First-principles data

According to r2SCAN+rVV10, the (111) tetragonal Sm5Ag2Sb surface [I4/mcm] has a surface energy per unit area of 1.2 J/m².